Simulation summary

amorphous HfO₂ with 6.7 F atoms/nm², Cl atom (bonded to Hf of the surface) of reacted MoO2Cl2 (split into ClMoO2 (on Hf and O) and Cl (on Hf)), adsorption density 0.84 nm⁻² by r²SCAN ΔSCF on r²SCAN+rVV10 geometries (remark: its lab check passed, but had no case like this; one small patch, and a learned potential made the glass; the surface is metastable, as it has a lower form; other products may be lower) -> Cl 2p3/2 BE (vs. E_vac of the adsorbate-free surface, one-point calibration to experiment) 203.52 eV
Cu(111) (clean surface), Cl atom (bonded to 3 Cu of the surface) of adsorbed atomic Cl, adsorption density 1.14 nm⁻² by r²SCAN ΔSCF on r²SCAN+rVV10 geometries -> Cl 2p3/2 core-electron binding energy (CEBE) from E_F on a scale anchored to one measured line 198.34 eV
(101)-oriented α-cristobalite SiO₂ with a single-silanol surface concentration of 4.9 × 10¹⁴ cm⁻², Cl atom (in ClH2OSi; bonded to Si) of the adsorbed product of the step O-SiHCl2* + H2O → O-SiHCl(OH)* + HCl (earlier: SiHCl3 binds at O-H and loses Cl as HCl), adsorption density 0.61 nm⁻² by PBEsol ΔSCF on r²SCAN+rVV10 geometries (remark: its lab check passed, but had no case like this; the product may have lower forms) -> Cl 2p3/2 BE (vs. E_vac of the adsorbate-free surface, one-point calibration to experiment) 205.75 eV
bare CoSi2(111), ending in a Si-Co-Si trilayer, Cl atom (in ClHSi; bonded to Si) of reacted SiH2Cl2 (split into ClH2Si (on Co and Si) and Cl (on Co and Si)), coverage 0.91 per nm² by PBEsol ΔSCF on r²SCAN+rVV10 geometries (remark: its lab check passed, but had no case like this; other products may be lower) -> Cl 2p3/2 core-electron binding energy (CEBE) from E_F on a scale anchored to one measured line 199.16 eV
bare W(110), Cl atom (bonded to 3 W of the surface) of the adsorbed product of the step SiH2Cl2 → SiH2Cl* + Cl*, coverage 0.88 per nm² by RPBE ΔSCF on r²SCAN+rVV10 geometries (remark: its lab check passed, but had no case like this; the product may have lower forms) -> Cl 2p3/2 core-electron binding energy (CEBE) from E_F on a scale anchored to one measured line 199.66 eV
Ir(111) with one fcc-bound O atom per four top-layer Ir atoms (2×2 periodicity), Cl atom (bonded to Al, and to Ir of the surface) of intact adsorbed AlCl3, adsorption density 0.98 nm⁻² by RPBE ΔSCF on r²SCAN+rVV10 geometries (remark: its lab check passed, but had no case like this) -> Cl 2p3/2 core-electron binding energy (CEBE) from E_F on a scale anchored to one measured line 198.57 eV
2×1-reconstructed Si(100) slab with both atoms of every dimer singly F-terminated, Cl atom (bonded to Si of the surface) of reacted AlCl3 (split into AlCl2F (with F from the slab, on F) and Cl (on Si)), adsorption density 0.85 nm⁻² by PBEsol ΔSCF on r²SCAN+rVV10 geometries (remark: its lab check passed, but had no case like this; other products may be lower) -> Cl 2p3/2 BE (vs. E_vac of the adsorbate-free surface, one-point calibration to experiment) 205.36 eV
Mo(110) (clean surface), Cl atom (in Cl4Ta; bonded to Ta, and to Mo of the surface; one of 2 alike) of the adsorbed product of the step TaCl5 → TaCl4* + Cl*, adsorption density 0.89 nm⁻² by PBEsol ΔSCF on r²SCAN+rVV10 geometries (remark: its lab check passed, but had no case like this; the product may have lower forms) -> Cl 2p3/2 core-electron binding energy (CEBE) from E_F on a scale anchored to one measured line 199.13 eV
amorphous Al₂O₃ with 7.2 F atoms/nm², Cl atom (bonded to Ti, and to Al of the surface; Cl-Ti 2.66 Å, Cl-surface Al 2.30 Å) of intact adsorbed TiCl4, adsorption density 0.90 nm⁻² by r²SCAN ΔSCF on r²SCAN+rVV10 geometries (remark: its lab check passed, but had no case like this; one small patch, and a learned potential made the glass; the surface is metastable, as it has a lower form; partly dissociated, with a bond stretched by over 18%; a bond of the surface opens) -> Cl 2p3/2 BE (vs. E_vac of the adsorbate-free surface, one-point calibration to experiment) 206.06 eV
Ru(0001)-p(2×2)-O (θ = 1/4, hcp sites), Cl atom (bonded to Si, and to Ru of the surface) of intact adsorbed SiMe2Cl2, adsorption density 0.99 nm⁻² by PBEsol ΔSCF on r²SCAN+rVV10 geometries (remark: its lab check passed, but had no case like this; at best metastable, as a reacted form is lower) -> Cl 2p3/2 core-electron binding energy (CEBE) from E_F on a scale anchored to one measured line 199.62 eV
Rh(111) (clean surface), Cl atom (in AlCl2; bonded to Al) of reacted AlCl3 (split into AlCl2 (on Rh) and Cl (on Rh)), adsorption density 1.01 nm⁻² by r²SCAN ΔSCF on r²SCAN+rVV10 geometries (remark: its lab check passed, but had no case like this; other products may be lower) -> Cl 2p3/2 core-electron binding energy (CEBE) from E_F on a scale anchored to one measured line 198.44 eV
amorphous InGaZnO₄ surface at a coverage of 6.9 OH per nm², Cl atom (bonded to Ga; accepting an H bond from O; one of 2 alike) of intact adsorbed GaCl3, adsorption density 0.86 nm⁻² by HSE06 ΔSCF on r²SCAN+rVV10 geometries (remark: its lab check passed, but had no case like this; one small patch, and a learned potential made the glass; the surface is metastable, as it has a lower form; at best metastable, as a reacted form is lower) -> Cl 2p3/2 BE (vs. E_vac of the adsorbate-free surface, one-point calibration to experiment) 204.45 eV
bare RuAl(110), Cl atom (in CH3AlCl; bonded to Al, and to Ru of the surface) of reacted AlMeCl2 (split into CH3AlCl (on Ru) and Cl (on Al and Ru)), coverage 1.00 per nm² by PBEsol ΔSCF on r²SCAN+rVV10 geometries (remark: its lab check passed, but had no case like this; other products may be lower) -> Cl 2p3/2 core-electron binding energy (CEBE) from E_F on a scale anchored to one measured line 198.74 eV
clean NiSi(010) (Pnma setting, b the shortest axis), Cl atom (in Cl3Ti; bonded to Ti, and to Ni of the surface) of reacted TiCl4 (split into Cl3Ti (on Ni and Si) and Cl (on Si)), adsorption density 0.89 nm⁻² by r²SCAN ΔSCF on r²SCAN+rVV10 geometries (remark: its lab check passed, but had no case like this; the thin slab distorts; the surface is metastable, as it has a lower form; other products may be lower) -> Cl 2p3/2 core-electron binding energy (CEBE) from E_F on a scale anchored to one measured line 198.45 eV
bare C54-phase TiSi₂(001), Cl atom (bonded to Al, and to Ti of the surface) of intact adsorbed AlMe2Cl, adsorption density 0.64 nm⁻² by PBEsol ΔSCF on r²SCAN+rVV10 geometries (remark: its lab check passed, but had no case like this; the thin slab distorts; the surface is metastable, as it has a lower form; at best metastable, as a reacted form is lower) -> Cl 2p3/2 core-electron binding energy (CEBE) from E_F on a scale anchored to one measured line 199.43 eV
β-Si3N4(0001) with 6.0 NH2 and 6.0 NH per nm², Cl atom (bonded to Ta) of intact adsorbed TaCl5, coverage 0.67 per nm² by PBEsol ΔSCF on r²SCAN+rVV10 geometries (remark: its lab check passed, but had no case like this; a bond of the surface opens) -> Cl 2p3/2 BE (vs. E_vac of the adsorbate-free surface, one-point calibration to experiment) 201.50 eV